P42/nmc-phase HfO₂ whose cation sites are 6.25% La and whose O sites are 1.56% vacant, the vacancies compensating the dopant, lattice-matched to the polar phase's (111) plane under +3% biaxial strain, own minimum-energy orientation, cation disorder from a single Hf₃₀La₂O₆₃ SQS | r2SCAN+rVV10 (remark: the tetragonal cell is distorted, and is tetragonal only on average) | mean Bader net atomic charge on lanthanum 2.16 e | mean Bader net atomic charge on hafnium 2.73 e | mean Bader net atomic charge on oxygen -1.37 e
polar orthorhombic (Pca21) Hf₀.₅Zr₀.₅O₂ with La on 12.5% of the cation sites and compensating vacancies on 3.12% of the O sites, lattice-matched to the polar phase's (001) plane under +2% biaxial strain, own minimum-energy orientation, cation disorder from a single Hf₁₄Zr₁₄La₄O₆₂ SQS | r2SCAN+rVV10 (remark: the best-oriented polar phase is strongly distorted) | mean Bader net atomic charge on lanthanum 2.16 e | mean Bader net atomic charge on hafnium 2.72 e | mean Bader net atomic charge on zirconium 2.67 e | mean Bader net atomic charge on oxygen -1.36 e
antipolar orthorhombic Pbca HfO₂ with cation fractions of 6.25% lanthanum and 6.25% phosphorus, zero stress, one Hf₂₈La₂P₂O₆₄ special quasirandom structure (SQS) | r2SCAN+rVV10 | mean Bader net atomic charge on lanthanum 2.18 e | mean Bader net atomic charge on hafnium 2.73 e | mean Bader net atomic charge on phosphorus 3.86 e | mean Bader net atomic charge on oxygen -1.38 e
La,Ta-codoped polar orthorhombic ZrO₂ (Pca2₁) with 6.25% La and 6.25% Ta on the cation sites, lattice-matched to the polar phase's (001) plane under +2% biaxial strain, own minimum-energy orientation, cation disorder from a single Zr₂₈La₂Ta₂O₆₄ SQS | r2SCAN+rVV10 | mean Bader net atomic charge on lanthanum 2.16 e | mean Bader net atomic charge on zirconium 2.69 e | mean Bader net atomic charge on tantalum 3.02 e | mean Bader net atomic charge on oxygen -1.34 e